Simulation summary

compound & space group & method & result \\
\hline
cubic Ru2VHf & Fm-3m, #225 & r2SCAN & number of 5d electrons per hafnium atom in filled states 2.9; barycentre of the filled part of the Hf 5d band referenced to the Fermi energy -3.27 eV; number of 3d electrons per vanadium atom in filled states 3.7; barycentre of the filled part of the V 3d band referenced to the Fermi energy -2.32 eV; number of 4d electrons per ruthenium atom in filled states 7.4; barycentre of the filled part of the Ru 4d band referenced to the Fermi energy -3.02 eV \\
tetragonal MnNdGeH & P4/nmm, #129 & r2SCAN & number of 5d electrons per neodymium atom in filled states 2.1; barycentre of the filled part of the Nd 5d band referenced to the Fermi energy -3.34 eV; number of 3d electrons per manganese atom in filled states 5.5; barycentre of the filled part of the Mn 3d band referenced to the Fermi energy -3.47 eV; number of 4s electrons per germanium atom in filled states 1.4; barycentre of the filled part of the Ge 4s band referenced to the Fermi energy -9.07 eV \\
orthorhombic ZrCuYS4 & Imma, #74 & r2SCAN & number of 4d electrons per yttrium atom in filled states 1.8; number of 3d electrons per copper atom in filled states 9.7; barycentre of the filled part of the Cu 3d band referenced to the valence band edge Ev -1.43 eV; number of 4d electrons per zirconium atom in filled states 2.6; number of 3p electrons per sulfur atom in filled states 4.7; barycentre of the filled part of the S 3p band referenced to the valence band edge Ev -3.14 eV \\
NaAg2RuBr8 & P2/m & r2SCAN+rVV10 & number of 4d electrons per silver atom in filled states 9.8; barycentre of the filled part of the Ag 4d band referenced to the Fermi energy -2.98 eV; number of 4d electrons per ruthenium atom in filled states 6.6; barycentre of the filled part of the Ru 4d band referenced to the Fermi energy -3.15 eV; number of 4p electrons per bromine atom in filled states 5.3; barycentre of the filled part of the Br 4p band referenced to the Fermi energy -2.58 eV \\